Formula & Space group & Case & Theory & Volume [Å³ per atom] \\
\hline
CaMgS$_{2}$ & #123 & +1.2% (001) biaxial strain & PET-MAD-S 1.6 (machine-learned potential) & 21 \\
Y$_{6}$In$_{2}$GaP$_{3}$ & #12 & +1% (010) biaxial strain & BLYP & 27 \\
Mg3CdTe4 & P-43m & - & AM05 & 34 \\
YTi$_{2}$Rh$_{3}$ & #123 & - & SCAN & 16 \\